Computed values

| formula | system | theory | remark | energy of the transition state less that on the clean surface, both relative to the gas [eV] |
|---|---|---|---|---|
| CH$_{3}$CH$_{2}$I(ads) → CH$_{2}$CH$_{2}$I(ads) + H(ads) on Mo(110) at a PhEt precoverage of 1.7 nm⁻² | 1.75 nm² cell, PhEt: ethylbenzene | optB88-vdW//rev-vdW-DF2 | the same calculation in rev-vdW-DF2 missed its lab check on clean surfaces' barriers; the layer rearranges into a higher form than its reference, and a lower one may exist; the search may have missed a lower arrangement of the layer; the clean surface's value is doubtful; the saddle is mainly another motion than the bond's breaking; a reactant or product has no intact minimum; the clean surface's cell may differ in width; further bonds break past the saddle | 0.27 |
| decomposition of (CH$_{3}$)$_{3}$CNH$_{2}$* to CH$_{3}$C(CH$_{2}$)(CH$_{3}$)NH$_{2}$* + H* over Ru(0001) in the presence of coadsorbed cyclopentadienyl (Cp) at 1.9 nm⁻² | periodic surface cell of 1.59 square nanometres | rev-vdW-DF2 | this method missed its lab check on clean surfaces' barriers; the clean surface's cell may differ in width | 0.45 |
| reaction Rh(cod)(Cp)* → Rh(Cp)* + cod* on Rh(211) precovered with 1.1 (Cp) per nm² | 1.78 nm² cell, cod: 1,5-cyclooctadiene | rev-vdW-DF2 | this method missed its lab check on clean surfaces' barriers; DFT didn't follow the whole path; the clean surface's value is doubtful | 0.67 |
| splitting of surface-bound CH$_{3}$CH$_{2}$OH into surface-bound CH$_{2}$CH$_{2}$OH and one hydrogen adatom on iridium (111) precovered with methylcyclopentadienyl at an areal density of 1.9 nm⁻² | periodic surface cell of 1.61 square nanometres | RPBE//rev-vdW-DF2 | it binds differently on the clean surface; the clean surface's cell may differ in width | 0.60 |